First-principles data

beta-silicon nitride [P63/m], complex of H at an interstitial site and C substituting for Si (H_i–C_Si), net spin moment: 1 μB for charge 0, 0 μB for charge -1, metastable defect configuration for charge -1; HSE06 + one-dimensional multiphonon theory (remark: one charge is never the lowest (negative U); it has rearranged away from the named sites; from an extrapolated curve; other routes probably dominate; depends on where the coupling is taken; such values missed their lab check badly, and real capture can be far faster); direct multiphonon hole capture cross-section at 300 K, charge state -1 2.6e-22 cm²; direct multiphonon hole capture cross-section at 150 K, charge state -1 2.4e-22 cm²; direct multiphonon hole capture cross-section at 450 K, charge state -1 6.8e-22 cm²; hole capture coefficient Cp at 300 K by direct multiphonon capture, initial charge state -1 3e-15 cm³/s; Ea(σp) near 300 K, q = -1 before capture 0.04 eV
β-gallium oxide, W substituting for Ga (W_Ga), on Ga bonded to 6 O at 2.00 Å on average, magnetization 1 μB per cell at charge +2 and 2 μB per cell at charge +1; DD-r2SCAN + one-dimensional multiphonon theory with HSE06 coupling (remark: the carrier changes its orbital on the way; from an extrapolated curve; other routes probably dominate; such values missed their lab check badly, and real capture can be far faster); direct MPE electron capture cross section at 300 K (initial charge +2) 2.4e-17 cm²
zinc-blende gallium arsenide [F-43m], Ru substituting for Ga (Ru_Ga), total magnetization (μB): 1 for q = 0, 2 for q = -1; r2SCAN + one-dimensional multiphonon theory with HSE06 coupling (remark: the spin is unsure; depends on where the coupling is taken; such values missed their lab check badly, and real capture can be far faster); direct MPE electron capture cross section at 300 K (initial charge 0) 5.1e-20 cm²
4H-silicon carbide, Be substituting for C (Be_C), quasi-cubic C site, spin moment 2 μB in charge state 0 and 1 μB in charge state -1; r2SCAN + one-dimensional multiphonon theory with HSE06 coupling (remark: the same atoms are lower as another defect; the spin is unsure; from an extrapolated curve; other routes probably dominate; such values missed their lab check badly, and real capture can be far faster); direct MPE electron capture cross section at 300 K (initial charge 0) 1.4e-19 cm²; direct multiphonon hole capture cross-section at 300 K, charge state -1 2.2e-17 cm²
bixbyite indium oxide [Ia-3], Sc substituting for In (Sc_In), on In bonded to 6 O at 2.19 Å on average, magnetization 1 μB per cell at charge +1 and 0 μB per cell at charge 0; HSE06 + one-dimensional multiphonon theory (remark: the host also self-traps holes; from an extrapolated curve; such values missed their lab check badly, and real capture can be far faster); direct multiphonon hole capture cross-section at 300 K, charge state 0 6e-17 cm²; direct multiphonon hole capture cross-section at 150 K, charge state 0 6.6e-18 cm²; direct multiphonon hole capture cross-section at 450 K, charge state 0 1.6e-16 cm²; hole capture coefficient Cp at 300 K by direct multiphonon capture, initial charge state 0 3.1e-10 cm³/s; Ea(σp) near 300 K, q = 0 before capture 0.07 eV
c-silicon, complex of C at an interstitial site and a substitutional Ga dopant (C_i–Ga_Si), net spin moment: 0 μB for charge +1, 1 μB for charge 0, metastable defect configuration for charge 0; DD-r2SCAN + one-dimensional multiphonon theory with HSE06 coupling (remark: it has rearranged away from the named sites; one vibration describes it poorly; from an extrapolated curve; near or past the s-wave limit, so it only shows fast capture; such values missed their lab check badly, and real capture can be far faster); direct MPE electron capture cross section at 300 K (initial charge +1) 4.3e-13 cm²
wurtzite GaN [P63mc], As on N's site next to a vacancy of Ga, net spin 1 μB at charge -2 and 0 μB at charge -3; HSE06 + one-dimensional multiphonon theory (remark: such values missed their lab check badly, and real capture can be far faster); direct MPE electron capture cross section at 300 K (initial charge -2) 2.3e-19 cm²; direct MPE electron capture cross section at 150 K (initial charge -2) 2.6e-20 cm²; direct MPE electron capture cross section at 450 K (initial charge -2) 6.2e-19 cm²; electron trapping coefficient at 300 K via direct multiphonon emission, trap charge state -2 prior to capture 6e-12 cm³/s; Ea of the electron capture cross section around 300 K, defect initially in charge state -2 0.07 eV
w-aluminum nitride, C at an interstitial site (C_i), net spin moment: 2 μB for charge 0, 1 μB for charge -1, metastable defect configuration for charge 0; DD-r2SCAN + one-dimensional multiphonon theory with HSE06 coupling (remark: the spin is unsure; depends on where the coupling is taken; such values missed their lab check badly, and real capture can be far faster); direct MPE electron capture cross section at 300 K (initial charge 0) 3.2e-19 cm²
InGaZnO4 (IGZO) [P2/m], Se substituting for O (Se_O), ordered cation arrangement, at the O site with 2 Ga and 2 Zn nearest neighbours, mean distance 2.03 Å, net magnetization 1 μB in charge state +3 and 0 μB in charge state +2, metastable structure in charge state +3; HISS + one-dimensional multiphonon theory with HSE06 coupling (remark: one charge is never the lowest (negative U); the carrier changes its orbital on the way; other routes probably dominate; such values missed their lab check badly, and real capture can be far faster); direct MPE electron capture cross section at 300 K (initial charge +3) 2.6e-24 cm²
monoclinic hafnium oxide, W substituting for Hf (W_Hf), total magnetization (μB): 1 for q = +1, 2 for q = 0; HSE06 + one-dimensional multiphonon theory (remark: other routes probably dominate; such values missed their lab check badly, and real capture can be far faster); direct MPE electron capture cross section at 300 K (initial charge +1) 3e-18 cm²; direct MPE electron capture cross section at 150 K (initial charge +1) 1.8e-18 cm²; direct MPE electron capture cross section at 450 K (initial charge +1) 7.7e-18 cm²; electron trapping coefficient at 300 K via direct multiphonon emission, trap charge state +1 prior to capture 2.8e-11 cm³/s; Ea of the electron capture cross section around 300 K, defect initially in charge state +1 0.05 eV
α-Al2O3 [R-3c], Rh on Al's site, net spin 0 μB at charge 0 and 1 μB at charge -1; DD-r2SCAN + one-dimensional multiphonon theory with HSE06 coupling (remark: from an extrapolated curve; such values missed their lab check badly, and real capture can be far faster); direct MPE electron capture cross section at 300 K (initial charge 0) 3.2e-21 cm²
α-quartz SiO2 [P3221], Be on Si's site, net spin 1 μB at charge -1 and 0 μB at charge -2; HISS + one-dimensional multiphonon theory with HSE06 coupling (remark: the carrier changes its orbital on the way; from an extrapolated curve; other routes probably dominate; such values missed their lab check badly, and real capture can be far faster); direct multiphonon hole capture cross-section at 300 K, charge state -2 4.9e-21 cm²